Computed values

Q: What does r2SCAN+U give for tetragonal Rb₂K₄Co₂O₅ [P4₂/mnm]?
A: The incompressibility is 41 GPa.

Task: estimate the r2SCAN result for orthorhombic La₂AgAl₅ [Cmcm].
Answer: density of electronic states at εF 0.55 per eV per atom

Q: What does r2SCAN give for rhombohedral Ca₃Ag₇Zn₂ [R-3m]?
A: The calculated bandgap energy is 0.00 eV.

Task: estimate the r2SCAN result for hexagonal Mg₃Ag₅Sn [P6₃/mcm].
Answer: Mg–Ag nearest-neighbor distance 2.63 angstrom, minimum Ag–Ag interatomic distance 2.89 angstrom and minimum Sn–Sn interatomic distance 2.89 angstrom

Task: estimate the r2SCAN+rVV10 result for monoclinic Sr₂SnI₆ [C2/m].
Answer: calculated minimum vertical band gap in the presence of SOC 2.62 eV

Task: estimate the r2SCAN + spin-orbit coupling result for monoclinic AgGaTeS [Cc].
Answer: electronic band gap at the r2SCAN+SOC level 1.06 eV

Task: estimate the r2SCAN+U+rVV10 result for triclinic C₁₂H₄₄Cl₂MnN₈O₁₀ [P-1].
Answer: magnetic moment on the manganese atom 4.28 μB

Task: estimate the r2SCAN result for hexagonal ScHfSnC [P6₃mc].
Answer: elastic stiffness C11 250 GPa, elastic stiffness C12 63.5 GPa, elastic stiffness C13 59.4 GPa, elastic stiffness C33 236 GPa and elastic stiffness C44 76.5 GPa

Task: estimate the r2SCAN+rVV10 result for trigonal LiBaScBr₆ [P-31c].
Answer: calculated direct gap Eg^dir 3.74 eV

Q: What does r2SCAN+rVV10 give for monoclinic RbKBeI₄ [P2₁/m]?
A: The electron density-of-states effective mass is 0.40 m_0, the effective density of states at the conduction band edge at 300 K is 6.3e+18 cm^-3, the energy difference between the first and second conduction bands is 0.27 eV, the effective mass (holes) is 1.3 m_0, the hole DOS effective mass is 3.6 m_0 and the 300 K effective density of valence-band states NV is 1.7e+20 cm^-3.

Q: What does r2SCAN give for hexagonal Ti₆Sn₅ [P6₃/mmc]?
A: The 3d-projected electron count per Ti site in the occupied bands is 3.0, the normalized first moment of the occupied Ti 3d projected density of states about EF is -1.39 eV, the 5s-projected electron count per Sn site in the occupied bands is 1.4, the normalized first moment of the occupied Sn 5s projected density of states about EF is -7.80 eV, the 5p-projected electron count per Sn site in the occupied bands is 3.0 and the normalized first moment of the occupied Sn 5p projected density of states about EF is -2.98 eV.

Q: What does HSE06 give for orthorhombic CeEuCr₂O₆ [Imm2]?
A: The size of the largest magnetic moment inside any europium atomic sphere is 5.97 μB, the size of the largest magnetic moment inside any chromium atomic sphere is 2.39 μB and the size of the largest magnetic moment inside any cerium atomic sphere is 0.89 μB.

Task: estimate the r2SCAN result for orthorhombic Ca₂NiRuSn₄ [Amm2].
Answer: real part ε1 of the complex permittivity for 633 nm light 4.0 and imaginary permittivity ε″ at 633 nm 15

Q: What does HSE06 give for hexagonal YScH₂Br₄ [P-6m2]?
A: The calculated bandgap energy is 3.76 eV.

Q: What does r2SCAN+rVV10 give for Fr3BAsP [Cc]?
A: The B–P nearest-neighbor distance is 1.76 angstrom, the B–As nearest-neighbor distance is 1.88 angstrom and the Fr–B nearest-neighbor distance is 3.46 angstrom.

Q: What does r2SCAN give for rhombohedral Cu₂Au₄GaSb [R-3m]?
A: The volume-normalised absorption cross-section of a small spherical particle in water over 400–700 nm is 15 μm²/μm³ and the volume-normalised absorption cross-section of a small spherical particle in water over 700–1350 nm is 3.1 μm²/μm³.

Q: What does r2SCAN give for monoclinic NiCoSb₂S₂ [P2₁]?
A: The magnitude of e²qQ/h at the Co site is 14.1 MHz and the position of the highest-frequency peak in the cobalt NQR spectrum is 2.94 MHz.

Task: estimate the r2SCAN+U+rVV10 result for monoclinic Rb₃Tl₃CrBr₈ [C2/m].
Answer: mean atoms-in-molecules (AIM) charge on Rb 0.84 e, mean atoms-in-molecules (AIM) charge on Tl 0.68 e, mean atoms-in-molecules (AIM) charge on Cr 1.30 e and mean atoms-in-molecules (AIM) charge on Br -0.73 e

Task: estimate the r2SCAN result for rhombohedral RhIr₂Pd [R-3m].
Answer: bare Drude plasma energy 7.54 eV, lowest unscreened intraband plasma energy over electric-field directions 6.85 eV, −ε′/ε″ (633 nm) 1.0, solar absorptance αs (opaque) 18 %, fraction of daylight transmitted by a 10-nm-thick film 12 % and width of the hyperbolic frequency range 0.00 eV

Q: What does r2SCAN give for Ca2Cu3ZnP4 [P-4m2]?
A: The formation enthalpy is -0.63 eV atom⁻¹.

Task: estimate the r2SCAN result for tetragonal ZrCuGa₅ [P4/mmm].
Answer: mean atoms-in-molecules (AIM) charge on Zr 1.34 e, mean atoms-in-molecules (AIM) charge on Cu -0.32 e and mean atoms-in-molecules (AIM) charge on Ga -0.21 e

Task: estimate the r2SCAN result for orthorhombic Ti₆AgBi [Amm2].
Answer: 3d-projected electron count per Ti site in the occupied bands 3.0, normalized first moment of the occupied Ti 3d projected density of states about EF -1.26 eV, 4d-projected electron count per Ag site in the occupied bands 9.7, normalized first moment of the occupied Ag 4d projected density of states about EF -5.28 eV, 6s-projected electron count per Bi site in the occupied bands 1.6 and normalized first moment of the occupied Bi 6s projected density of states about EF -12.20 eV

Task: estimate the r2SCAN+rVV10 result for tetragonal ordered Sr₀.₅Ca₀.₅S [P4/nmm].
Answer: in-plane (ab) hole effective mass 0.87 m_0 and effective mass of holes in the c direction 1.1 m_0

Task: estimate the r2SCAN result for orthorhombic YMg₄Al₂ [Cmmm].
Answer: cell volume per atom 22.5 Å3/atom